[PBEsol] TaRuGe (space group P-6m2), (11-20) surface, t_film = 4.3 Å (remark: doubtful): density of states within about 0.2 eV of the Fermi level = 1.065 states/eV per atom
[PBEsol] RuIr2Si2 (space group P-3m1), Pd substituting for Ir, 1 in 12: substitution energy = -0.16 eV
[r2SCAN] MoPt4 (space group I4/m), (100) surface, t_film = 6.2 Å: mean distance to the nearest neighbour = 2.639 Å, distance between the film's outermost nuclei = 5.242 Å, shortest distance between two atoms = 2.612 Å
[HSE06] NiAuIn2 (space group P-3m1), (10-10) surface, 14.4 Å film (remark: doubtful): work function = 3.89 eV
[LDA] CaCuO2 (space group P4/mmm), chlorine dopant on an oxygen site (Cl_{O}), 1-in-16 replacement: density of states within about 0.4 eV of the Fermi level = 0.170 states/eV per atom
[MACE-MPA-0 (machine-learned potential)] stannite-type Cu2ZnSiTe4, indium dopant on a silicon site (In_{Si}), 1-in-4 replacement: substitution energy = -0.51 eV
[SevenNet-l3i5 (machine-learned potential)] 4H(a)-tantalum diselenide, magnesium dopant on a tantalum site (Mg_{Ta}) (site 3 of 3), 1-in-16 replacement (remark: doubtful: it includes the strain energy of another functional's geometry): substitution energy = 0.56 eV
[HSE06] NbWCo6 (space group P-6m2), neutral carbon at an interstitial site (C_{i}), vs. pure elements, 24 atoms/cell (remark: doubtful: it includes the strain energy of another functional's geometry): formation energy = -4.05 eV
[LDA] Cs2LiCoC6N6 (space group Fm-3m), neutral nitrogen on the carbon site (N_{C}), calculated in a cell of 32 atoms: net spin moment of the cell = 1 μB, largest spin moment on one atom = 0.652 μB
[r2SCAN] Li6Be3SiGe2 (space group Imm2): formation energy = -0.21 eV per atom
[r2SCAN] FePt2Ni (space group I-4m2), (100) surface, t_film = 5.6 Å: work function = 4.92 eV
[HSE06] PdSe2 (space group P21/c), Co substituting for Pd, 1 in 12 (remark: doubtful: it includes the strain energy of another functional's geometry): substitution energy = 3.09 eV
[HSE06] HfV6Sn6 (space group P6/mmm), (10-11) surface, 8.3 Å film: calculated band gap = 0.00 eV
[PBEsol] Nb3S4 (space group P63/m): density of states within about 0.4 eV of the Fermi level = 0.404 states/eV per atom
[r2SCAN] BeZn3SeTe3 (space group Cm): mean electron effective mass = 0.19 electron masses
[r2SCAN] ZrNi2Si (space group P63/mmc), (10-10) surface, 10.2 Å film: mean distance to the nearest neighbour = 2.396 Å, distance between the film's outermost nuclei = 8.830 Å, shortest distance between two atoms = 2.321 Å
[r2SCAN+rVV10] cesium nickel bromide (space group P63/mmc): net magnetic moment = 0.40 μB per atom
[BEEF-vdW] ScCr6Ge6 (space group P6/mmm), (10-11) surface, t_film = 11.5 Å (remark: doubtful: the cells may be in different spin or electronic states, so their differences needn't come from the stated change): density of states within about 0.2 eV of the Fermi level = 0.819 states/eV per atom
[LDA] Na5InS4 (space group P21/m), (100) surface, t_film = 13.4 Å: electron affinity = 2.50 eV
[r2SCAN] AgCu4Al3 (space group Pmma), cadmium dopant on a silver site (Cd_{Ag}), 1-in-4 replacement: lattice constant a = 8.554 Å, lattice constant b = 5.568 Å, lattice constant c = 4.499 Å, mean distance from the doped site to its 12 nearest neighbours = 2.733 Å, change in volume per atom = 0.726 %
[r2SCAN] Bi3AsSe3 (space group P21/m): calculated smallest direct gap = 0.749 eV
[r2SCAN] Zn2SnSiAs4 (space group I-42m), (100) surface, 5.7 Å film: ionization potential = 5.43 eV
[rMS-RPBEl] ScSbSe2Te (space group P1), chlorine dopant on a tellurium site (Cl_{Te}) (next to 2 Sb and 1 Sc), 1-in-6 replacement (remark: doubtful: it includes the strain energy of another functional's geometry): substitution energy = 0.17 eV
[r2SCAN] Mg4Pd5Bi (space group P4/mmm): density of states within about 0.2 eV of the Fermi level = 0.357 states/eV per atom